First-principles data

Compound  Symmetry  System  Functional  Remark  γ_surf [J/m²]
tetragonal GaInN2  I-42d  (0 0 1)-oriented surface  r2SCAN+rVV10  may be polar  2.50
Sr4Ca11VO16  I4/mmm  (001) surface  r2SCAN meta-GGA  -  0.66
orthorhombic NdAsTe  Pnma  (1 0 2)-oriented surface  r2SCAN meta-GGA  -  0.72
tetragonal Cr2W  I4/mmm  (2 1 1)-oriented surface  r2SCAN meta-GGA  -  3.29
orthorhombic Cu3RhSm4  Pmm2  (0 0 1)-oriented surface, a different cut  r2SCAN meta-GGA  -  0.94
orthorhombic FeMn3ScYGe4  Pmm2  (1 0 3)-oriented surface  r2SCAN meta-GGA  -  1.04
tetragonal Al3MgCa  I-4m2  (1 0 3)-oriented surface  r2SCAN meta-GGA  -  0.93
monoclinic La4Ba3O9  Cc  (1 0 1)-oriented surface  r2SCAN meta-GGA  -  0.84
perovskite RuYO3  -  (1 2 1)-oriented surface  r2SCAN meta-GGA  -  1.59
monoclinic CuTeSeCl  P21/c  (1 0 -3)-oriented surface  r2SCAN+rVV10  -  0.31
Mg5Ag3  I4/mcm  (321) surface  r2SCAN meta-GGA  -  0.91
cubic PaCsO3  Pm-3m  (1 0 0)-oriented surface  r2SCAN meta-GGA  may be polar  1.19
rhombohedral FeBiO3  R3c  (01-12)-oriented surface  r2SCAN+U+rVV10  -  0.92
monoclinic MgSr2TeO6  C2/m  (1 1 0)-oriented surface  r2SCAN meta-GGA  -  1.36
wurtz-stannite SnCdLi2S4  -  (1 2 0)-oriented surface  r2SCAN meta-GGA  -  0.32
Fe5Ga2Si  C2/m  (010) surface  r2SCAN meta-GGA  -  1.66
CuIn3Sb2Te2  P-4m2  (001) surface  r2SCAN+rVV10  may be polar  0.83
Sc4AsS2  Cmcm  (023) surface  r2SCAN+rVV10  -  1.18
monoclinic Pb2Te3  C2/c  (1 1 -3)-oriented surface  r2SCAN+rVV10  -  0.40
orthorhombic Sn5La4Si2  Pmm2  (1 1 1)-oriented surface  r2SCAN meta-GGA  -  0.71
Cu2ZnGeTe3S  Cm  (100) surface  r2SCAN meta-GGA  -  0.39
triclinic I3Br  P-1  (1 0 1)-oriented surface  r2SCAN+rVV10  -  0.14
Ge5Te6  C2  (13-1) surface  r2SCAN meta-GGA  may be polar  0.18
cubic IrVTa2  Fm-3m  (1 1 0)-oriented surface  r2SCAN meta-GGA  -  2.80
rhombohedral Mn3SiC  R-3m  (10-11)-oriented surface  r2SCAN meta-GGA  -  1.41
orthorhombic Al3Ho2  Fdd2  (1 1 1)-oriented surface  r2SCAN meta-GGA  -  1.35
cubic RuNiTh2  Fm-3m  (1 1 0)-oriented surface, spin-restricted  r2SCAN meta-GGA  -  0.86
orthorhombic Cu4LaCa  Immm  (1 0 2)-oriented surface  r2SCAN meta-GGA  -  1.00
monoclinic Al7Pt4Sc3  C2/m  (1 1 2)-oriented surface  r2SCAN meta-GGA  -  1.40
trigonal CdHg4S5  P3m1  (11-20)-oriented surface  r2SCAN+rVV10  -  0.34
trigonal Cd2CaAs2  P-3m1  (20-21)-oriented surface  r2SCAN meta-GGA  -  0.61
tetragonal Zn4MgSe5  I-4  (1 3 2)-oriented surface  r2SCAN meta-GGA  -  0.45